In4Ga2Se5S (space group P3m1), neutral Ga-on-In antisite (site 1 of 4), 36-atom cell, from the pure elements
functional: r²SCAN+D3(BJ)-ATM
remark: doubtful: it includes the strain energy of another functional's geometry
formation energy: 0.0 eV

Rb2ZnPo2 (space group Ibam), neutral Rb vacancy, 30-atom cell, from the pure elements
functional: LDA
remark: doubtful: it includes the strain energy of another functional's geometry
formation energy: 2.7 eV

orthorhombic Ga<sub>3</sub>Zn<sub>4</sub>Ba<sub>2</sub>Ge (space group C222), neutral Ga-on-Zn antisite defect (site 1 of 3), 30-atom cell, from the pure elements
functional: PBEsol
formation energy: -0.5 eV

rhombohedral Bi<sub>2</sub>AuK<sub>5</sub> (space group R-3m), neutral Au-on-Bi antisite defect, 32-atom cell, from the pure elements
functional: PBEsol
formation energy: 1.8 eV

ZrPdAg (space group P63/mmc), neutral Pd-on-Zr antisite, 36-atom cell, from the pure elements
functional: r2SCAN
remark: doubtful: the cell's symmetry or starting geometry may have kept it from a lower structure
formation energy: 1.1 eV

K2NiF4-type NiRb<sub>2</sub>F<sub>4</sub>, neutral missing Rb atom, 28-atom cell, from the pure elements
functional: PBEsol
formation energy: 3.9 eV

trigonal Ga<sub>2</sub>Pd<sub>2</sub>SrBa (space group P-3m1), neutral interstitial Ba, 24-atom cell, from the pure elements
functional: PBEsol
formation energy: 2.0 eV

trigonal TlGeVCl<sub>6</sub> (space group P312), neutral O in an interstitial position, 27-atom cell, from the pure elements
functional: r²SCAN+rVV10
remark: doubtful: it includes the strain energy of another functional's geometry
formation energy: -0.1 eV

tetragonal LiOH (lithium hydroxide) (space group P4/nmm), neutral interstitial O, 48-atom cell, from the pure elements
functional: PBEsol
remark: doubtful: it includes the strain energy of another functional's geometry
formation energy: 1.0 eV

tetragonal Zn<sub>2</sub>NiFe (space group P4mm), neutral missing Fe atom, 32-atom cell, from the pure elements
functional: PBEsol
formation energy: 1.6 eV

SrAlNbO5 (space group C2/c), neutral Al vacancy, 32-atom cell, from the pure elements
functional: r²SCAN+D3(BJ)-ATM
formation energy: 12.7 eV

monoclinic Sc<sub>4</sub>SbS<sub>2</sub> (space group P2<sub>1</sub>/m), neutral missing Sb atom, 28-atom cell, from the pure elements
functional: r2SCAN
formation energy: 3.6 eV

trigonal AlGaNP (space group P3m1), neutral missing N atom, 36-atom cell, from the pure elements
functional: LDA
remark: doubtful: it includes the strain energy of another functional's geometry
formation energy: 3.0 eV

hexagonal Sn<sub>3</sub>CuAu<sub>4</sub> (space group P-6m2), neutral Cu-on-Sn antisite defect (site 1 of 2), 32-atom cell, from the pure elements
functional: PET-OMat-S (machine-learned potential)
formation energy: 0.9 eV

trigonal Zn<sub>2</sub>Ag<sub>2</sub>Ca<sub>3</sub>P<sub>4</sub> (space group P-3m1), neutral Ag-on-P antisite defect (3-fold site), 33-atom cell, from the pure elements
functional: LDA
remark: doubtful: it includes the strain energy of another functional's geometry
formation energy: 3.0 eV

orthorhombic Rh<sub>2</sub>MoW (space group Pmm2), neutral Rh-on-Mo antisite defect, 32-atom cell, from the pure elements
functional: r2SCAN
formation energy: -0.4 eV

trigonal PtSc<sub>6</sub>Te<sub>2</sub> (space group P31m), neutral Pt-on-Te antisite defect, 27-atom cell, from the pure elements
functional: r2SCAN
formation energy: 0.6 eV

V2MoCo (space group Fm-3m), neutral Co vacancy, 32-atom cell, from the pure elements
functional: r²SCAN+rVV10
formation energy: 3.4 eV

tetragonal SnIn<sub>2</sub>AgSr (space group I4mm), neutral missing Sr atom, 25-atom cell, from the pure elements
functional: r2SCAN
formation energy: 2.9 eV

tetragonal Al<sub>2</sub>ZrSc<sub>9</sub> (space group P4/mmm), neutral Al-on-Sc antisite defect (site 3 of 4), 24-atom cell, from the pure elements
functional: HSE06
remark: doubtful: it includes the strain energy of another functional's geometry
formation energy: -0.7 eV

orthorhombic CuScBaTe<sub>3</sub> (space group Cmcm), neutral interstitial Sc, 36-atom cell, from the pure elements
functional: HSE06
remark: doubtful: it includes the strain energy of another functional's geometry
formation energy: 1.9 eV

Mn2Ga2Ge (space group P-3m1), neutral Ge-on-Mn antisite, 30-atom cell, from the pure elements
functional: PET-OMat-S (machine-learned potential)
formation energy: 0.8 eV

Cu2HgGeSe2Te2 (space group Fmm2), neutral Ge vacancy, 32-atom cell, from the pure elements
functional: r²SCAN+SOC
remark: doubtful: it includes the strain energy of another functional's geometry
formation energy: 1.6 eV

monoclinic Ga<sub>2</sub>In<sub>2</sub>BAs<sub>5</sub> (space group Cm), neutral missing As atom (site 5 of 5), 50-atom cell, from the pure elements
functional: r²SCAN+D3(BJ)-ATM
remark: doubtful: it includes the strain energy of another functional's geometry
formation energy: 1.9 eV